First-principles data

La<sub>2</sub>ScInO<sub>6</sub> (space group P2<sub>1</sub>/c), +1.2% (001) biaxial strain
functional: HSEsol
calculated direct band gap: 5.969 eV

Co<sub>2</sub>InSb (space group C2/m), -1.5% (100) biaxial strain
functional: PET-OMAD-S (machine-learned potential)
strain energy: 5.328 meV/atom
average in-plane normal stress (+ tensile, − compressive): -3.642 GPa

Cd8S4Se3Te (space group Pm), +1% uniaxial strain along [001]
functional: Stillinger-Weber (force field)
strain energy: 0.744 meV/atom
σ<sub>uniaxial</sub> (tensile > 0): 0.897 GPa

rock salt yttrium monoselenide, +2.4% (001) biaxial strain
functional: MACE-MPA-0 (machine-learned potential)
remark: without LO-TO splitting
highest phonon wavenumber at q = 0 (without LO–TO splitting): 176 cm-1